## SiO2 on Si(110), model's 72 O atoms bonded to two Si in the amorphous SiO2 in a stack
PBEsol on HSE06 geometries results
remark: atoms' shifts narrowly missed their lab check; one small model of the interface
mean initial-state ΔBE(O 1s) relative to the a-SiO2 interior average: 0.01 eV
initial-state O 1s XPS shift (minimum, referenced to the average peak position inside the amorphous SiO2 film): -0.23 eV
highest initial-state O 1s CLS from the average line in the interior of the amorphous SiO2: 0.21 eV

## splitting of SiH3SiHSiH3* into SiH3SiH* and SiH3* on the silicon-terminated (021) face of ZrSi2 (c the shortest axis, b the longest)
harmonic transition-state theory on RPBE//rev-vdW-DF2 results
remark: an earlier saddle may be higher
base-10 logarithm of the forward reaction rate constant in s⁻¹ at 200 °C: 7.7
base-10 logarithm of the forward reaction rate constant in s⁻¹ at 300 °C: 8.6
base-10 logarithm of the forward reaction rate constant in s⁻¹ at 400 °C: 9.2

## single boron solute atom on a substitutional site 2.1 Å below the (0001) surface of ruthenium
r2SCAN+rVV10 on rescaled rev-vdW-DF2 geometries results
remark: the same calculation in rev-vdW-DF2 missed its lab check on pure metals
ΔE_sub (B from BH3(g) − 3/2 H2(g), Ru to Ru(s)): 0.68 eV
seg. energy (ref. like site at depth 4.2 Å, negative favors this site): -0.41 eV

## bare RuAl(110), surface Ru atom (bonded to 6 Al and 4 Ru, and to Si of the adsorbate; 0.1 Å above the adsorbate-free surface's top heavy atom) beside intact adsorbed SiH3, coverage 1.00 per nm²
RPBE ΔSCF on r2SCAN+rVV10 geometries results
remark: its lab check passed, but had no case like this; partly dissociated, with a bond stretched by over 18%; at best metastable, as a reacted form is lower
Ru 3d5/2 binding energy shift relative to the substrate peak: 0.13 eV

## the aqueous equilibrium [Fe(H2O)6]³⁺ + C5H7O2⁻ ⇌ [Fe(C5H7O2)(H2O)4]²⁺ + 2 H2O, ligand, in any protonation state: acetylacetonate
ωB97M-V/C-PCM//B3LYP-D4 with no outer waters results
remark: the same calculation in ωB97M-V/SMD missed its lab check
log10 of the stability constant at 25 °C: 35.9

## amorphous InGaZnO4 of low density (4.75 g/cm³), hydroxyl's H at interstitial H (charge +1)
LAK on r2SCAN geometries results
remark: such values missed their lab check, which had only other elements; a learned potential made the glass; some sites aren't minima in HSE06; some sites include a lasting rearrangement of the glass
mean magnitude of the ²H quadrupolar coupling constant C_Q over the 3 sites whose O is bonded to 2 In and 1 Ga: 0.235 MHz
mean magnitude of the ²H quadrupolar coupling constant C_Q over the 3 sites whose O is bonded to 2 In and 1 Zn: 0.280 MHz
size of the quadrupole coupling C_Q of ²H (mean over the 3 sites where its O is bonded to 3 In): 0.244 MHz
mean magnitude of the ²H quadrupolar coupling constant C_Q over the 3 sites whose O is bonded to 1 In and 1 Ga: 0.281 MHz
size of the quadrupole coupling C_Q of ²H (mean over the 3 sites where its O is bonded to 1 In, 1 Ga and 1 Zn): 0.257 MHz
mean magnitude of the ²H quadrupolar coupling constant C_Q over the 7 sites whose O is bonded to 1 In and 2 Zn: 0.239 MHz

## aqueous cleavage of the Si-O bond of SiF2-O in the ring SiF2O(SiH2O)2 (a cluster model of strained SiO2) by water, associative reaction in pure water with 3 more waters included explicitly
PBE0-D3(BJ)/SMD//B3LYP-D4 results
remark: this method missed its lab check; the change with temperature is unreliable
log10 of the per-bond transition state theory rate in s⁻¹ at 80 °C in pure H2O: 5.7
log10 of the per-bond transition state theory rate in s⁻¹ at 160 °C in pure H2O: 5.6

## cyclo[C(CH2CH3)CH2CH2CH2CH2CH](ads) on Mo(110)
optB88-vdW//rev-vdW-DF2 results
remark: the same calculation in rev-vdW-DF2 missed its lab check on binding energies
harmonic-oscillator adsorption free energy at 10 Pa, 200 °C: -0.20 eV
harmonic-oscillator adsorption free energy at 10 Pa, 300 °C: 0.09 eV
harmonic-oscillator adsorption free energy at 10 Pa, 400 °C: 0.38 eV

## gas-phase reaction GaF2Cl → GaFCl + F
a collision-limit estimate on PBE0-D3(BJ) results
remark: not checked against measurements
log₁₀ of the upper-bound high-pressure-limit rate coefficient in s⁻¹ at 200 °C: -36.2
log₁₀ of the upper-bound high-pressure-limit rate coefficient in s⁻¹ at 300 °C: -26.9
log₁₀ of the upper-bound high-pressure-limit rate coefficient in s⁻¹ at 400 °C: -20.3

## the gas-phase dissociative electron attachment e⁻ + SiMe3(OtBu) → SiMe2(OtBu) + CH3⁻
B2GP-PLYP-D3(BJ)//ωB97X-D3(BJ) results
remark: not checked against measurements
thermodynamic threshold energy at 0 K: 3.91 eV

## Al–O bond cleavage in the aluminum silicate cluster model [Al(OH)3–OSi(OH)3]⁻ by aqueous HF, 3 extra explicit H2O, [etchant] = 1 M, incoming ligand coordinates to the metal first
r2SCAN-D4/SMD//B3LYP-D4 results
remark: this method missed its lab check; the change with temperature is unreliable; the metal has fewer neighbors than in many solids, so may react far more easily than its film; the metal may hold too few waters; ωB97M-V's barriers on metals are below measured ones; forms with a further bridge, which can be much lower, were left out
lg(k/s⁻¹) per bond from Eyring theory at 80 °C and c(etchant) = 1 mol/L: 4.4

## amorphous indium gallium zinc oxide with an atomic ratio of In:Ga:Zn = 2:1:2, O atom (bonded to 1 Ga and 2 Zn; 3.26 Å from the defect) at an O vacancy (charge +2; the missing O was bonded to 1 In, 1 Ga and 1 Zn; nearest metals Zn at 2.3 Å, Ga at 2.7 Å, In at 3.0 Å, In at 3.1 Å and Ga at 3.4 Å)
HSE06 on r2SCAN geometries results
remark: such values missed their lab check; a learned potential made the glass
¹⁷O quadrupole coupling C_Q (eQV_zz/h): 4.12 MHz

## gas-phase reaction SbMe3 + NH3 → SbMe2(NH2) + CH4
ωB97M-V//PBE0-D3(BJ) results
remark: not checked against measurements; the barrier from the reactants' complex may be much higher
ΔH^‡ at 298 K for one step, referenced to isolated reactants: 193.9 kJ mol⁻¹
one-step Gibbs free energy barrier at 298 K and 1 bar relative to the separated reactants: 235 kJ mol⁻¹
one-step Gibbs free energy barrier at 500 K and 1 bar relative to the separated reactants: 262 kJ mol⁻¹
one-step Gibbs free energy barrier at 700 K and 1 bar relative to the separated reactants: 290 kJ mol⁻¹

## Zn/V co-substituted wurtzite AlN with cation-site fractions of 4.17% Zn and 2.08% V, zero pressure, one Al45Zn2VN48 SQS
r2SCAN meta-GGA results
remark: not checked against measurements
cell parameter a: 3.116 Å
unit-cell dimension along the c axis: 4.991 Å

## bare α-Al2O3(0001), surface O atom (bonded to 3 Al, and to Zr of the adsorbate; 0.1 Å below the adsorbate-free surface's top heavy atom; one of 2 alike) beside intact adsorbed ZrCp(NMe2)3, coverage 0.73 per nm²
PBEsol ΔSCF on r2SCAN+rVV10 geometries results
remark: its lab check passed, but had no case like this; partly dissociated, with a bond stretched by over 18%; at best metastable, as a reacted form is lower
binding energy Eb of the oxygen 1s level with respect to the vacuum level of the surface without adsorbates (calibrated to one measured line): 535.55 eV
O 1s binding energy shift relative to the substrate peak: 0.08 eV

## α-quartz SiO2(0001) with 9.7 Q2 silanols (OH groups) per nm², etch step (*O)2Si(OH)2 + HF(g) + NH3(g) → (*O)SiF(OH)2 + *OH + NH3(g) (HF breaking the Si-O back bond, with NH3 as the proton's relay), in-plane supercell area: 1.44 nm2
ωB97M-V//r2SCAN+rVV10 results
remark: not checked against measurements
total adsorption energy of both molecules before reaction, negative if bound: -1.05 eV
E_rxn, isolated reactants to isolated products: 0.51 eV
overall reaction energy at the most favorable site found, separated reactants to separated products: -0.23 eV
energy of the adsorbed product state with respect to the separated reactants: -0.08 eV

## zinc-blende GeSi, lead dopant on a germanium site, ordered cell, neutral defect density 1e20 cm⁻³
HSE06 (partly with r2SCAN force constants) + T-matrix and Boltzmann transport results
remark: the same calculation in r2SCAN missed its lab check; the real, disordered material conducts heat much less well
κL (300 K, boundary MFP 20 nm): 8.24 W m⁻¹ K⁻¹
κL (300 K, boundary MFP 100 nm): 16.8 W m⁻¹ K⁻¹
κL (300 K, boundary MFP 1000 nm): 27.0 W m⁻¹ K⁻¹

## HfO2(-111) (monoclinic, hydroxylated, 2.3 terminal OH nm⁻² + 2.3 bridging OH nm⁻²), Hf atom (in C6H18HfN3; bonded to 3 N, and to 2 O of the surface) of the adsorbed product of the step O-H* + HfCp(NMe2)3 → O-Hf(NMe2)3* + CpH, adsorbate coverage of 0.76 per nm²
HSE06 ΔSCF on r2SCAN+rVV10 geometries results
remark: its lab check passed, but had no case like this; the product may have lower forms; less sure for a transition metal in a compound
Hf 4f7/2 binding energy shift relative to the substrate peak: -0.71 eV

## SiHN(CH3)2(ads) → N(CH3)2(ads) + SiH(ads) on mixed-terminated (Ni/Si) NiSi(111)
harmonic transition-state theory on rev-vdW-DF2 results
remark: this method missed its lab check on barriers
base-10 logarithm of the forward reaction rate constant in s⁻¹ at 200 °C: 11.6
base-10 logarithm of the forward reaction rate constant in s⁻¹ at 300 °C: 11.9
base-10 logarithm of the forward reaction rate constant in s⁻¹ at 400 °C: 12.1
log10 of the reverse reaction rate per site in s⁻¹ at unit coverages and 300 °C: 6.7

## TiAl3-type Ga3Ta, r²SCAN geometry
DFT (PBEsol) results
⟨vF⟩: 5.28 ×10⁵ m/s

## an extra K atom in organosilicate glass (SiCOH) with CH2 as a quarter of its bridges, charge +1, mean over cells
HSE06 on r2SCAN geometries results
remark: not checked against measurements; the glass is a bond-switching model
activation barrier for moving 10 Å from the ground-state site: 1.02 eV

## dissociation of adsorbed CH3CH(CH3)OH into adsorbed CH3C(CH3)OH and H on W(110)
harmonic transition-state theory on r2SCAN+rVV10//rev-vdW-DF2 results
remark: the same calculation in rev-vdW-DF2 missed its lab check on barriers
base-10 logarithm of the forward reaction rate constant in s⁻¹ at 200 °C: 5.0
base-10 logarithm of the forward reaction rate constant in s⁻¹ at 300 °C: 6.2
base-10 logarithm of the forward reaction rate constant in s⁻¹ at 400 °C: 7.1
log10 of the reverse reaction rate per site in s⁻¹ at unit coverages and 300 °C: 2.1
log10 of the reaction probability per incident gas molecule at 300 °C: -0.4

## hydroxylated monoclinic ZrO2(-111), with 4.5 bridging OH per nm², reaction [C4H8O]H* + Ru(EtCp)2 → [C4H8O]Ru(EtCp)* + EtCpH (Ru(EtCp)2 = bis(ethylcyclopentadienyl)ruthenium) at a full inhibitor layer of butanal (bound by butanal + H* → C4H9O*; 3.0 per nm²), 1.33 nm² cell
r2SCAN+rVV10 results
remark: not checked against measurements; from a constrained structure, not a true saddle
transition-state energy referenced to the reactants at infinite separation: 1.32 eV
reaction barrier from the adsorbed state: 2.05 eV

## gas-phase dissociation ZrCp(NH2) → ZrCp + NH2
PBE0-D3(BJ)//ωB97X-D3(BJ) results
remark: not checked against measurements; a ground state's spin is unsure
bond dissociation energy (BDE) at 0 K: 4.22 eV